| crystal | space group | system | functional | mean outward displacement of first-shell atoms from the defect site [angstrom] | maximum host-atom displacement Δr$_{max}$ [angstrom] |
|---|---|---|---|---|---|
| vacancy-ordered double perovskite caesium hexachloromolybdate(IV) | - | neutral missing molybdenum atom (v$_\text{Mo}$), supercell size: 36 atoms | PBE | 0.706 | 0.706 |
| Ga2AlP3 | P3m1 | neutral Al vacancy, 24-atom cell | LDA | -0.156 | 0.190 |